First-principles data

[r²SCAN+U] Mn₇F₁₈ (P1̄): bulk modulus K = 27 GPa
[r2SCAN] CoPtN (R-3m): bulk modulus K = 270 GPa
[r²SCAN+rVV10] Sc₃Sb₂Te (Immm): bulk modulus K = 71 GPa
[r2SCAN] NiNbTa (Ima2): bulk modulus K = 217 GPa
[r2SCAN] Ga₅Ti₂ (P4/mbm): bulk modulus K = 104 GPa
[r2SCAN] NiAs-type TiSb: bulk modulus K = 95 GPa
[r2SCAN] Lu₂Ba₃O₅Te (P4/mmm): bulk modulus K = 76 GPa
[r²SCAN+U] MnTiF6 (R-3): bulk modulus K = 14 GPa
[r2SCAN] Cu3Zn7 (C2/m): bulk modulus K = 120 GPa
[r2SCAN] NbInSrBaO₆ (F4̄3m): bulk modulus K = 159 GPa
[r2SCAN] AlGaNi₂ (P4/mmm): bulk modulus K = 178 GPa
[r2SCAN] BaAlBO₃F₂ (P6̄2c): bulk modulus K = 79 GPa
[r2SCAN] In₁₁Ni₆Nd₅ (Cmmm): bulk modulus K = 85 GPa
[r²SCAN+rVV10] ZnHgSe₂ (P4̄m2): bulk modulus K = 60 GPa
[r2SCAN] FeNi3B2 (Fmm2): bulk modulus K = 257 GPa
[r2SCAN] AuPtTeO₆ (C2/c): bulk modulus K = 118 GPa
[r2SCAN] TmIn3 (Pm-3m): bulk modulus K = 63 GPa
[r2SCAN] Na6CoS4 (P63mc): bulk modulus K = 35 GPa
[r2SCAN] GdBaLiO₃ (Cmcm): bulk modulus K = 95 GPa
[r2SCAN] Mg5Zn6 (Cmmm): bulk modulus K = 60 GPa
[r2SCAN] PtIr₃ (P4/mmm): bulk modulus K = 346 GPa
[r²SCAN+rVV10] SnCaI₄ (C2/m): bulk modulus K = 14 GPa
[r2SCAN] InNi₄Sc (F4̄3m): bulk modulus K = 164 GPa
[r²SCAN+U] Mn₂P₃O₁₀ (P1̄): bulk modulus K = 44 GPa
[r2SCAN] Al₃Pd₂Y (P6/mmm): bulk modulus K = 124 GPa
[r²SCAN+rVV10] Sn₄BiS₇ (Cm): bulk modulus K = 38 GPa
[r2SCAN] Ag₂PtLa₈ (C2/m): bulk modulus K = 39 GPa
[r2SCAN] Hf₂Mg₃ (R3̄m): bulk modulus K = 61 GPa
[r²SCAN+U] inverse weberite MnGaF₅·2H₂O: bulk modulus K = 62 GPa
[r2SCAN] GaAgMg₂Ba (I4mm): bulk modulus K = 39 GPa
[r2SCAN] CaZrGeO5 (P-1): bulk modulus K = 111 GPa
[r2SCAN] Pd7Pt4Ag (P-3m1): bulk modulus K = 199 GPa